First-principles data

Within PET-OMat-S (machine-learned potential), VPtGa (I4mm, #107) is found to have a bulk elastic modulus of 175 GPa.
Within GGA-PBEsol, Co7NiCu4 (P3m1) is found to have a bulk elastic modulus of 210 GPa.
Within SevenNet-l3i5 (machine-learned potential), SrMn2Ge2 (Fmmm) (remark: doubtful: it relaxed to a cell whose proportions differ from the given one's by over 8%) is found to have a bulk elastic modulus of 51 GPa.
Within GFN1-xTB (tight binding), Si6Ge5C (P31m, #157) is found to have a bulk elastic modulus of 91 GPa.